Computed values

WCl5 adsorbed on GaN(0001), with OH on three in four of the top Ga atoms and H2O on the rest (coverage 0.95 per nm², intact) was studied in r2SCAN+rVV10 (remark: the slab has an unscreened polarization field; the surface is metastable, as it has a lower form; at best metastable, as a reacted form is lower in r2SCAN+rVV10; a bond of the surface opens), where its shortest bond from adsorbate W to surface O equals 1.84 Å, its shortest hydrogen bond (O-H···Cl, from the surface's H to the acceptor) equals 1.94 Å and its largest change in W-Cl bond length on adsorption equals 0.231 Å.